Simulation summary

Compound & Case & Method & Remark & +6/+5 thermodynamic transition level with respect to the VBM of bixbyite In$_{2}$O$_{3}$ [eV] \\
\hline
C-for-O substitution in the near-interface region of an a-Al$_{2}$O$_{3}$/bixbyite In$_{2}$O$_{3}$(001) stack & 6.2 Å into the bixbyite In2O3 from interface 1 & hybrid DFT (HSE06) & one site in one model; one charge is only metastable; the defect moves or rebonds away from this site; includes a wider rearrangement of the stack; an unsure charge correction; its depth differs with its charge; this method missed its lab check & 3.13 \\